At the DFT (r2SCAN) level, the (Sn_Hf–Sn_Hf) defect complex in monoclinic HfO₂ in P2₁/c shows a ΔE relative to the closest pair (lowest found, q = 0, d = 4.54 Å) of 0.04 eV.